Calculated properties

Q: What does PBEsol on HSE06 geometries give for the S–Li complex (SN–LiAl) in AlN (q = +2, S = 3/2, approximately C_3v symmetry) (remark: the ground state is unsure)?
A: The net spin on all the Al atoms is 0.10 electrons, the net spin on all the Li atoms is 0.08 electrons, the net spin on all the N atoms is 2.60 electrons and the net spin on all the S atoms is 0.22 electrons.

Task: estimate the HSE06 ΔSCF result for a Si atom (bonded to 3 N at 1.71 to 1.79 Å; 1.6 Å from the defect's centre; 4.4 Å into the amorphous Si3N4 from the interface at the Ga face (0001) of GaN) at an N vacancy (charge +1; 3.4 Å into the amorphous Si3N4 from the interface at the Ga face (0001) of GaN) in a stack of Si3N4 on the polar faces of GaN (remark: atoms' shifts narrowly missed their lab check; one small model of the interface; the frozen core made Si's shifts 12% too large in test molecules).
Answer: core-level Si 2p binding-energy shift (relative to the same atom without the defect) 0.15 eV

Q: What does HSE06 on r²SCAN geometries give for an O atom (bonded to 2 In and 2 Ga; to 1 In and 2 Ga without the defect; 2.84 Å from the defect) at interstitial H (charge -1; as H on metal; nearest metals Ga at 1.8 Å, In at 2.0 Å, In at 2.1 Å, Ga at 3.0 Å and Ga at 3.6 Å) in amorphous indium gallium oxide with an atomic In:Ga ratio of 1:2 (remark: such values missed their lab check; a learned potential made the glass; usually not the lowest form at this charge)?
A: The quadrupole coupling C_Q of ¹⁷O is -2.36 MHz.

Task: estimate the DFT (PBEsol) result for Sc+W co-substituted HfO2 with the tetragonal P42/nmc structure (cation-site fractions: 6.25% Sc, 3.12% W) (fully relaxed, single Hf29Sc2WO64 SQS) (remark: the same calculation in r2SCAN+rVV10 missed its lab check).
Answer: energy relative to the polar Pca21 phase 64.3 meV per formula unit

Q: What does scalar-relativistic MP2 give for the Os–Tl pair (neutral atoms, isolated) (lowest potential curve found, separated-atom asymptote set to zero) (remark: not checked against measurements; lacks spin-orbit coupling, which matters here)?
A: The interaction energy (1.2 Å apart) is 146.5 eV, the interaction energy (1.3 Å apart) is 95.84 eV, the interaction energy (1.4 Å apart) is 62.73 eV, the interaction energy (1.5 Å apart) is 41.13 eV, the interaction energy (2 Å apart) is 2.794 eV and the interaction energy (2.4 Å apart) is -1.314 eV.

Q: What does hybrid DFT (HSE06) give for the P–Mg complex (PSi–MgSi) in 4H-CSi (ground-state configuration in each charge state) (remark: not checked against measurements)?
A: The relaxation volume (charge 0) is 4.7 Å³, the slope of the formation energy with tensile biaxial strain in the (001) plane (charge 0) is -124 meV/%, the slope of the formation energy with tensile strain under uniaxial stress along [100] (charge 0, minimum over orientations) is -95 meV/% and the slope of the formation energy with tensile strain under uniaxial stress along [100] (charge 0, maximum over orientations) is -19 meV/%.

Task: estimate the RPBE result for W substituting for Mo at the (114)[1-10] symmetric tilt grain boundary in C11b MoSi2 (one solute atom per 0.81 nm²) (remark: not checked against measurements; the fracture surfaces are metastable).
Answer: Rice-Wang change in the work of separation per solute atom (negative if embrittling) (solute left where the cleavage finds it) 0.28 eV

Task: estimate the LAK on r²SCAN geometries result for an In atom (bonded to 6 O; 3.53 Å from the defect) at an O vacancy holding one H (charge -1; as H on metal; the missing O was bonded to 2 In, 1 Ga and 1 Zn; nearest metals In at 1.8 Å, In at 2.2 Å, Ga at 2.4 Å, Zn at 2.8 Å and Zn at 3.4 Å) in amorphous 2:1:3 indium-gallium-zinc oxide (remark: such values missed their lab check, which had only other elements; a learned potential made the glass; it may ionize in a larger cell; metals trap two of the electrons, and in HSE06 such forms are almost never as stable as charge +1; includes a lasting rearrangement of the glass).
Answer: quadrupole coupling C_Q of ¹¹⁵In -273 MHz

Q: What does PBEsol ΔSCF on r²SCAN+rVV10 geometries give for a Ta atom (in C6H19N3OTa; bonded to 3 N and O, and to 2 O of the surface) of the adsorbed product of the step O-Ta(NMe2)4* + H2O → O-Ta(NMe2)3(OH)* + HNMe2 (earlier: Ta(NMe2)5 binds at O-H and loses NMe2 as HNMe2) on hydroxylated (0001) surface of hexagonal La2O3 with 10.0 OH groups per nm² (adsorbate coverage of 0.83 per nm²) (remark: its lab check passed, but had no case like this; one of several forms of this termination; the surface is metastable, as it has a lower form; its calibration, in a metal, may not carry over; the product may have lower forms; a little less sure, as it converged slowly; less sure for a transition metal in a compound)?
A: The core-level Ta 4f7/2 binding energy (from the vacuum level of the adsorbate-free surface, calibrated to one measured line) is 27.96 eV.

Task: estimate the r²SCAN with half a core hole result for an O atom (neighbours Ga at 1.85 Å (which has 4 O), Ga at 1.86 Å (4 O), Ga at 1.97 Å (4 O)) in a-InGaZnO4 (low density, 4.75 g/cc) (non-defective cell, melt-quench realization 8, spectrum broadened by 1 eV, photon energies calibrated using the experimental ZnO peak) (remark: such values missed their lab check; a learned potential made the glass).
Answer: onset of the O K-edge absorption (where the cross-section reaches 0.25 Mb) 533.03 eV, centroid of the O K-edge absorption (over 528 to 548 eV) 539.20 eV, peak energy of the O K-edge absorption (1st of 2 peaks) 535.4 eV and peak energy of the O K-edge absorption (2nd of 2 peaks) 540.5 eV

Task: estimate the PBEsol ΔSCF on r²SCAN+rVV10 geometries result for a Cl atom (bonded to P; one of 3 alike) of intact adsorbed POCl3 on clean Cu(111) (adsorbate coverage of 1.14 per nm²) (remark: not checked against measurements; at best metastable, as a reacted form is lower).
Answer: core-level Cl 2p3/2 binding-energy shift (relative to Cl bonded to P in gaseous POCl3, after adding the adsorbate-free surface's work function) -1.91 eV

Q: What does PW6B95-D3(BJ)//ωB97X-D3(BJ) give for the gas-phase protolysis TaH3Cp2 + CH3CH2OH → TaH2(CH3CH2O)Cp2 + H2 (remark: the same calculation in ωB97M-V missed its lab check on activation energies)?
A: The activation enthalpy at 298 K (from separated reactants, singlet path) is 112.9 kJ/mol.

Task: estimate the RPBE//rev-vdW-DF2 result for the reaction Ru(acac)2(CO)2(g) + Al(CH3CH(CH2)CH3)3(g) → RuAl(s) + 9/2 CH3C(CH2)CH3(g) + 6 CO(g) + 5/2 H2(g) (acac: acetylacetonate) (remark: this method missed its lab check, putting depositions too far uphill).
Answer: electronic reaction energy 5.47 eV, reaction free energy with each gas at 1 bar (200 °C) -3.63 eV, reaction free energy with each gas at 1 bar (300 °C) -5.28 eV and reaction free energy with each gas at 1 bar (400 °C) -6.93 eV

Task: estimate the DFT (r2SCAN) result for Si3Ge:Tl (P-4m2, [Tl] = 3.8×10²⁰ cm⁻³, 1.04% of Si sites) (ordered alloy, charge-neutral dopants repeated periodically, Si_2Ge_2-coordinated site, cell at the pristine-host r2SCAN lattice, site symmetry mm2 (C2v)) (remark: not checked against measurements; another form is close in energy, and other methods may prefer it).
Answer: mean nearest-neighbor distance of Tl 2.557 Å, shortest nearest-neighbor distance of Tl 2.523 Å, longest nearest-neighbor distance of Tl 2.591 Å, displacement of Tl from the lattice site 0.05 Å, mean nearest-neighbor distance of the replaced atom in the undoped host 2.379 Å and mean linear lattice strain if the cell were freed 0.165 %

Task: estimate the hybrid DFT (HSE06) result for W on the Cd site (WCd) in CdTe (ground-state configuration in each charge state) (remark: not checked against measurements).
Answer: change in formation energy at a hydrostatic volume change of -1.5% (charge 0) -25 meV, change in formation energy at a hydrostatic volume change of +1.5% (charge 0) 24 meV, change in formation energy at -2% biaxial strain in the (001) plane in the most favourable orientation (charge 0) -86 meV, change in formation energy at +2% biaxial strain in the (001) plane in the most favourable orientation (charge 0) -90 meV, change in formation energy at -1% strain under uniaxial stress along [110] in the most favourable orientation (charge 0) -22 meV and change in formation energy at +1% strain under uniaxial stress along [110] in the most favourable orientation (charge 0) -22 meV

Q: What does ωB97M-V//ωB97X-D3(BJ) give for the gas-phase dissociation PtCl2(PMe3)⁺ → PtCl2⁺ + PMe3 (remark: not checked against measurements)?
A: The dissociation energy at 0 K is 5.46 eV.